Simulation summary

LAK on r2SCAN geometries run on amorphous Ga-Zn oxide (Ga:Zn = 2:1), O atom (bonded to 3 Ga; 3.03 Å from the defect) at interstitial H (charge -1; as a hydroxyl; nearest metals Ga at 2.4 Å, Zn at 2.5 Å, Zn at 2.6 Å, Zn at 2.6 Å and Ga at 2.7 Å) (remark: such values missed their lab check; a learned potential made the glass; metals trap two of the electrons; includes a lasting rearrangement of the glass) finished: ¹⁷O quadrupolar coupling constant C_Q = 5.35 MHz
DFT (r2SCAN) run on Ag in Fm-3m, N–vacancy complex, N at a site neighboring 5 Ag finished: net Bader charge of nitrogen = -0.94 e, V_Bader(N) = 12.2 Å^3
DFT (r2SCAN) run on hexagonal La2O3, Hf-for-La substitution (HfLa), defect charge +1, O site with CN = 4, host d(O–La) = 2.37–2.45 Å finished: net atomic charge from Bader analysis for one La atom 5.4 Å from the center of the defect = 2.10 e
LAK ΔSCF on r2SCAN geometries run on amorphous indium gallium oxide with an atomic In:Ga ratio of 2:1, Ga atom (neighbours O at 1.84, 1.86, 1.96 and 2.03 Å; H at 1.75 Å; nearest metal In at 2.97 Å; 1.75 Å from the defect) at an O vacancy holding one H (charge +1; as H on metal; the missing O was bonded to 2 In and 2 Ga; nearest metals Ga at 2.0 Å, In at 2.0 Å, In at 2.2 Å, Ga at 2.5 Å and Ga at 3.7 Å) (remark: not checked against measurements; a learned potential made the glass; without the cell's charged background, about 0.2 eV higher per unit of positive charge) finished: Ga 2p BE shift vs. mean Ga BE of the defect-free film = -0.08 eV
ωB97M-V//ωB97X-D3(BJ) run on gas-phase ligand exchange MoH2(EtCp)2 + AlH3 → MoH3(EtCp) + AlH2(EtCp) (remark: not checked against measurements) finished: ΔrH(298 K) = 233.8 kJ mol⁻¹, ΔG of reaction at 100 °C and 1 bar = 200.5 kJ mol⁻¹, ΔG of reaction at 200 °C and 1 bar = 191.0 kJ mol⁻¹, ΔG of reaction at 300 °C and 1 bar = 181.4 kJ mol⁻¹, ΔG of reaction at 400 °C and 1 bar = 171.5 kJ mol⁻¹
LAK on r2SCAN geometries run on Ga2O3 with an amorphous structure, O atom (bonded to 3 Ga; 3.59 Å from the defect) at an O vacancy holding one H (charge +1; as H on metal; the missing O was bonded to 3 Ga; nearest metals Ga at 1.8 Å, Ga at 2.1 Å, Ga at 2.4 Å, Ga at 3.2 Å and Ga at 3.5 Å) (remark: such values missed their lab check; a learned potential made the glass) finished: ¹⁷O quadrupolar coupling constant C_Q = 5.19 MHz
RPBE//r2SCAN+rVV10 run on clean Cu(100), reaction AlMe3 → AlMe2* + Me* (dissociative adsorption), in-plane supercell area 1.01 nm² (remark: r2SCAN+rVV10 missed its lab check on barriers; the saddle may be that of another motion) finished: activation barrier from the adsorbed state = 0.28 eV, transition-state energy relative to the separated reactants = 0.48 eV, barrier for the reverse reaction = 0.18 eV, overall barrier height, largest energy difference between any state and a later, higher one = 0.48 eV
rev-vdW-DF2 run on Si(111) with a full monolayer of OH groups in on-top sites, band of the O-H stretch of OH bonded to Si (5 modes per cell) at the reacting site before the step O-H* + SiMe3(NMe2) → O-SiMe3* + HNMe2, 1.2 nm² per periodic cell (remark: not checked against measurements; an idealized termination) finished: IR intensity per cell with the field normal to the surface = 68 km/mol
hybrid DFT (HSE06) run on AlN, pair made of a Zn-for-Al substitution and an O-for-N substitution (ZnAl–ON), charge +1, spin 1/2, about Cs symmetry, nucleus: Al with 4 N at 1.87 to 1.91 Å, 1.91 Å from the atom with the most spin (remark: the isotropic part lacks core polarization) finished: ²⁷Al Fermi contact coupling A_iso = -22.1 MHz, axial part b of the aluminum-27 hyperfine interaction (A∥ = A_iso + 2b) = 1.43 MHz
ωB97X-D3(BJ) (ωB97X-V for some structures) run on gas-phase protolysis Ru(Me-amd)2(CO)2 + CH3OH → Ru(Me-amd)(CH3O)(CO)2 + HMe-amd, HMe-amd: N,N'-dimethylacetamidine, Me-amd: N,N'-dimethylacetamidinate finished: entropy change of the reaction at 298 K and 1 bar = 31.8 J/(mol K), ZPE correction to ΔH_rxn = 0.9 kJ mol⁻¹
HSE06 on r2SCAN geometries run on amorphous gallium zinc oxide with an atomic Ga:Zn ratio of 5:1, Ga atom (bonded to 4 O; 2.52 Å from the defect) at an O vacancy with one H 2.8 Å away (charge -1; as H on metal; the missing O was bonded to 3 Ga; the metals nearest to the vacant site are Ga at 1.5 Å, Ga at 1.6 Å, Ga at 2.3 Å, Ga at 2.9 Å and Ga at 3.1 Å) (remark: such values missed their lab check; a learned potential made the glass; metals trap two of the electrons) finished: C_Q (e²qQ/h) of ⁷¹Ga = -11.8 MHz
LAK on r2SCAN+rVV10 geometries run on 2H-WSe2 (P63/mmc) substitutionally doped with silicon to 6.7×10²⁰ cm⁻³ (2.08% of the selenium sites), layered bulk, neutral dopants in a periodic supercell, undoped r2SCAN+rVV10 lattice parameters, without SOC (remark: not checked against measurements) finished: normalised unfolded VB group velocity vs. the undoped VB, at the one-hole-per-dopant Fermi level = 0.78, spectral weight kept by the valence band after unfolding, at the nominal EF for one hole per dopant = 76 %, silicon share of the valence band at the level one hole per dopant would reach = 1.4 %, undoped valence-band weight on the to-be-substituted atom at EF for a hole density equal to the dopant density = 0.5 %
RPBE//r2SCAN+rVV10 run on α-cristobalite SiO2(101) with a single-silanol density of 4.9 nm⁻², reaction O-SiH3* + AcOH → O-SiH2(OAc)* + H2 (co-reactant's ligand exchange; following O-H* + SiH3(NiPr2) → O-SiH3* + HNiPr2; the grafted Si is bonded to one O of the surface), A_cell = 1.63 nm² (remark: not checked against measurements) finished: E_ads before reaction (negative = bound) = -0.26 eV, E(separated products) − E(separated reactants) = -0.56 eV, reaction energy from separated reactants to separated products at the most favorable site found = -0.76 eV, energy of reaction with all products still adsorbed, relative to the isolated reactants = -0.58 eV, ΔE_des (gaseous product) = 0.01 eV
rev-vdW-DF2 run on clean (100) facet of TiN, ordered monolayer of the carboxylic acid C13H23F3O2 (R-COOH → RCOO* + ½ H2, R = 12,12,12-trifluorododecyl), molecules packed at 3.74 per nm², 1 to a cell (remark: this kind of calculation missed its lab check; such changes were mostly too negative) finished: ΔWF upon coating = 0.97 eV
DFT (r2SCAN) run on amorphous oxide with a metal composition of In:Ga:Zn = 1:1:4, Zn atom (bonded to 4 O; 3.32 Å from the defect) at an O vacancy holding one H (charge -1; as H on metal; the missing O was bonded to 1 In and 2 Zn; nearest metals Zn at 1.6 Å, Zn at 1.8 Å, In at 1.8 Å, Zn at 2.8 Å and In at 2.9 Å) (remark: not checked against measurements; a learned potential made the glass; metals trap two of the electrons, and in HSE06 such forms are almost never as stable as charge +1; without the cell's charged background, about 0.2 eV higher per unit of positive charge; with the core hole its sign may differ) finished: initial-state Zn 1s core-level shift (CLS) from the mean Zn binding energy in the defect-free film = -0.43 eV, defect-induced initial-state shift in the Zn 1s binding energy of the same atom = 0.04 eV
HSE06-D3//r2SCAN+rVV10 run on H2 adsorbed on a bare GaN(10-10) slab, coverage 1.01 per nm², reacted: split into H (on N) and H (on Ga), 1 H-H bond opened (remark: not checked against measurements; other products may be lower) finished: reactive adsorption energy E_ads vs. gas-phase adsorbate (more negative = stronger binding) = -1.52 eV
hybrid DFT (HSE06) run on interstitial O near the interface of amorphous Al2O3 on amorphous InGa3Zn2O8, 2.2 Å into the amorphous InGa3Zn2O8 from interface 1, bonded to 1 Al + 1 In + 1 Zn at charge +2, bonded to 2 Al + 1 Ga + 1 Zn at charge -2, Fermi level at the VBM of amorphous InGa3Zn2O8, against O2 molecules (remark: one site in one model; the defect moves or rebonds away from this site; not converged with the cell's size; not checked against measurements) finished: formation energy (q = +2) = -2.02 eV
RPBE on rescaled r2SCAN geometries run on Al in Fm-3m, freestanding 0.69 nm (111) film, 3 atomic layers thick, [10-1] transport direction, T = 300 K (remark: not checked against measurements) finished: ballistic conductance per unit width at E − EF = -0.1 eV = 11.3 G₀/nm
DFT (r2SCAN) run on Ru substituting for Si at the coincidence interface of C54 TiSi2(001) with Ti-terminated TiN(111), solute coverage of one atom per 1.38 nm², surface unit cells matched 7:19, relative rotation 4.2°, -3.1% and -3.6% strain on TiN, a < b < c setting (remark: not checked against measurements; an idealized interface, with no sites tried inside the TiN; may depend strongly on the coverage; the host has moments that may be an artifact; the interface was relaxed in a higher electronic state; the conductor would break within itself first) finished: E_seg,FS (substitutional site in bulk TiSi2, solute on the TiSi2 fracture surface, negative if favourable) = -2.06 eV
rev-vdW-DF2 run on fragmentation of adsorbed SiH3Cl into adsorbed SiH2Cl and one hydrogen adatom on the Si-terminated (111) face of C54 TiSi2 precovered with iodine at an areal density of 5.9 atoms/nm², slab cell with a surface area of 1.36 nm² (remark: this method missed its lab check on clean surfaces' barriers; the layer has a lower arrangement that the search missed; the saddle has no imaginary mode on a rigid slab; the surface itself rearranges; the layer rearranges into a higher form than its reference, and a lower one may exist) finished: forward activation barrier from the adsorbed reactant = 0.53 eV
TASK on r2SCAN+rVV10 geometries run on a shorted capacitor of polar (Pca21) ZrO2 (001) between Mo(110) electrodes, 8 cation planes thick, bcc Mo strained to fit the film, abrupt single-domain model, polarization counted from cubic fluorite, with 1 O removed for each outermost cation at its top interface, polarized toward the top interface (remark: the same calculation in HSE06 missed its lab check) finished: electron barrier height for polarization directed away from the interface = 1.55 eV, electron Schottky barrier height with polarization pointing toward the interface = 0.53 eV, hole injection barrier at the electrode from which the polarization points away = 3.57 eV, hole SBH at the interface on the head side of the polarization vector = 4.60 eV
r2SCAN + T-matrix and Boltzmann transport run on c-In2O3, Ni interstitial defect (Ni_i), charge state +4, free-carrier scattering neglected, defect concentration 1 × 10²⁰ cm⁻³ (remark: this method missed its lab check on dopants that give free carriers; the defect's scattering is probably a little low) finished: κL at 200 K = 10.8 W m-1 K-1, κL at 400 K = 6.34 W m-1 K-1, κL at 600 K = 4.74 W m-1 K-1
r2SCAN+rVV10 run on O3 adsorbed on bare monoclinic ZrO2(001), coverage 0.93 per nm², reacted: split into O2 (on Zr) and O (on O and Zr), 1 O-O bond opened (remark: the surface is metastable, as it has a lower form; other products may be lower) finished: reactive adsorption energy E_ads vs. gas-phase adsorbate (more negative = stronger binding) = -2.19 eV
HSE06-D3(BJ)//r2SCAN+rVV10 run on α-Al2O3(0001) bearing 15.3 bridging OH per nm² (hydroxylated), reaction O-H* + Al(acac)3 → O-Al(acac)2* + Hacac (first ligand exchange), A_cell = 1.37 nm² (remark: r2SCAN+rVV10 missed its lab check on barriers; a higher saddle may lie on the way; crowded by its periodic images; other bonds change too) finished: Ea (from the adsorbed state) = 1.06 eV, transition-state energy relative to the separated reactants = -0.55 eV, backward activation energy from the adsorbed product complex = 0.08 eV
ωB97M-V//r2SCAN+rVV10 run on ScF3(s) in Pm-3m, etch reaction ScF3(s) + 2 N2H4(g) → ScF3(N2H4)2(g) (remark: only r2SCAN+rVV10 has a lab check's verdict) finished: overall energy of reaction per atom etched = 1.11 eV
DFT (r2SCAN) run on amorphous In-Ga oxide (In:Ga = 1:2), O atom (bonded to 1 In and 3 Ga; 2.56 Å from the defect) at interstitial H (charge -1; as H on metal; nearest metals Ga at 1.7 Å, In at 1.9 Å, Ga at 3.0 Å, Ga at 3.3 Å and In at 3.3 Å) (remark: such values missed their lab check; a learned potential made the glass; usually not the lowest form at this charge) finished: ¹⁷O quadrupolar coupling constant C_Q = 1.28 MHz, EFG asymmetry parameter η = 0.87
hybrid DFT (HSE06) run on In-on-Si substitutional defect near the amorphous SiO2/amorphous InGaZnO4 heterointerface, 1.4 Å from interface 1 in a-SiO2, coordinated by 4 O (remark: one site in one model; this method missed its lab check) finished: thermodynamic transition level ε(+1/0) relative to the valence band maximum of amorphous InGaZnO4 = 0.37 eV, trap depth below the conduction band of amorphous InGaZnO4, +1/0 transition = 2.25 eV, thermodynamic transition level ε(+1/0) relative to the valence band maximum of amorphous SiO2 = 0.84 eV, trap depth below the conduction band of amorphous SiO2, +1/0 transition = 6.63 eV, thermodynamic transition level ε(0/-1) relative to the valence band maximum of amorphous InGaZnO4 = 0.68 eV, trap depth below the conduction band of amorphous InGaZnO4, 0/-1 transition = 1.94 eV
rev-vdW-DF2 run on extra F atom on the Se side of free-standing Janus monolayer WSSe in the 2H phase (remark: a carrier spreads over the cell; its spin or shape changed in this method; not checked against measurements) finished: E_f(q = 0), F2 gas reference = -0.76 eV
rev-vdW-DF2 run on AlH(CH3)Cl* dissociating to AlH(CH3)* + Cl* on Al/Cu-terminated θ-CuAl2(101) (remark: this method puts whole depositions too far uphill) finished: ΔE of reaction with adsorbates at infinite separation = 0.04 eV
PBEsol + Landauer transport run on W-decorated Σ5(001) twist GB in fcc-Ir, sitting substitutionally on Ir positions, solute excess counted as 2.71 solute atoms per nm² (remark: the same calculation in r2SCAN missed its lab check on pure metals' clean boundaries; may not be converged) finished: solute contribution to the specific grain boundary resistance = 0.123 fΩ m², ASR (area-specific resistance) = 0.723 fΩ m², ⟨R⟩, average electron reflection probability = 59.6 %, specific Landauer conductance (per unit area) = 0.8239 ×10¹⁵ S/m²
PBEsol ΔSCF on r2SCAN+rVV10 geometries run on clean (001)-oriented monoclinic HfO2 surface, surface Hf atom (bonded to 5 O, and to O of the adsorbate; 0.8 Å below the adsorbate-free surface's top heavy atom; one of 2 alike) beside intact adsorbed Si(OEt)4, at a coverage of 0.95/nm² (remark: its lab check passed, but had no case like this; the surface is metastable, as it has a lower form; partly dissociated, with a bond stretched by over 18%; its calibration, in a metal, may not carry over; at best metastable, as a reacted form is lower; less sure for a transition metal in a compound) finished: binding energy Eb of the hafnium 4f7/2 level with respect to the vacuum level of the surface without adsorbates (calibrated to one measured line) = 21.78 eV
DFT-PBEsol run on β-Si3N4(0001) with 6.0 NH2 and 6.0 NH per nm², band of the symmetric N-H stretch of NH2 bonded to Hf (3 modes per cell) at the reacting site before the step N-H* + N-Hf(NH2)3* → (N)2Hf(NH2)2* + NH3 (earlier: HfCl4 binds at N-H and loses Cl as HCl, then NH3 replaces the grafted group's Cl with NH2, releasing HCl (three times)), 1.5 nm² cell (remark: such values missed their lab check in r2SCAN+rVV10) finished: intensity-weighted harmonic frequency ΣI_iω_i/ΣI_i = 3397 cm-1